## ZrSi5N8 (Pm), with the lattice vectors of GeSi5N8
GFN1-xTB (tight binding) results
remark: doubtful
average electron effective mass: 5.81 m₀

## dipotassium sodium hexafluoroaluminate (K2NaAlF6) (Fm-3m), (111) in-plane biaxial strain of -2%
DFT-PBEsol results
average electron effective mass: 0.53 m₀

## lutetium scandate (LuScO3) (P3m1)
DFT (LDA) results
average electron effective mass: 1.00 m₀

## sulfur (S) (P3_221)
r2SCAN+D4 results
average electron effective mass: 0.65 m₀

## Sn2GeSiO6 (R3)
WC results
average electron effective mass: 0.89 m₀

## SnGe3Se4 (Pm)
DFT (LDA) results
average electron effective mass: 0.17 m₀

## MgZn2S2Se (P3m1)
DFT-PBEsol results
average electron effective mass: 0.16 m₀

## Cd2Zn3S5 (R3m), +1.2% biaxial strain in the (0001) plane
DFT-PBEsol results
average electron effective mass: 0.14 m₀